Simulation summary

The vacancy–C complex (V_As–C_As) in zinc-blende gallium monoarsenide (space group F-43m, no. 216) (charge -1, spin 1/2, about C1 symmetry, nucleus: As with 4 Ga at 2.44 to 2.51 Å, 2.48 Å from the atom with the most spin) was studied in HSE06 (remark: this charge is never the stable one), where its quadrupole coupling eQVzz/h of ⁷⁵As equals 37.8 MHz, its field-gradient asymmetry η equals 0.13, its net spin on the atom (in its Voronoi cell) equals 0.062 electrons, its net s spin on the atom (in its PAW sphere) equals 0.006 electrons, its net p spin on the atom (in its PAW sphere) equals 0.024 electrons and its net d spin on the atom (in its PAW sphere) equals 0.002 electrons.